Simulation summary

When hexagonal HfZrP₂ in P6₃mc is calculated with r²SCAN, the width of the energy range where the principal components of Re ε differ in sign is 0.00 eV and the average interband contribution to Im(ε) in the 800–2500 nm range is 34.